According to r2SCAN, TlBiAg$_{2}$Se$_{4}$ in C2/m has an average volume per atom of 24.0 A^3/atom.

According to LDA, TaSi$_{2}$C$_{3}$ in P3m1 (under 6 GPa pressure) has an electronic density of states near the Fermi level (within about 0.4 eV) of 0.213 states/eV per atom.

At the LDA (VWN) level, hcp Ni ((10$\bar{1}$0)-plane biaxial strain: -1%) shows a magnetization M of 0.59 μ_B/atom. Experimentally, unstrained Ni (fcc, Fm-3m) has a saturation moment per atom of 0.61 μB (298 K).

At the optB88-vdW level, In$_{2}$PSb in P$\bar{4}$m2 (under 4.5 GPa pressure) shows an electronic density of states near the Fermi level (within about 0.2 eV) of 0.383 states/eV per atom and an average Fermi velocity of 9.882 10⁵ m/s.

At the rVV10 level, urea phase IV (CH$_{4}$N$_{2}$O) (under 0.5 GPa pressure) shows a wavenumber of the lowest-lying optical phonon at the Brillouin zone centre (negative if imaginary) of 103.6 cm-1.

According to r2SCAN, AlCu$_{3}$Ag$_{4}$ in I4/mmm (in the Pt$_{4}$Cu$_{3}$Al lattice) has a compression modulus of 186 GPa.

At the LDA level, CdCr$_{2}$C in R3m shows an electronic density of states near the Fermi level (within about 0.2 eV) of 1.028 states/eV per atom, an average Fermi velocity of 2.059 10⁵ m/s, a spin polarization ratio near the Fermi energy of 4.38 % and a maximum atom-resolved spin moment of 0.412 μB.

According to PBEsol, Ti$_{3}$Y$_{5}$Sb$_{8}$ in R$\bar{3}$m has an average volume per atom of 25.5 A^3/atom.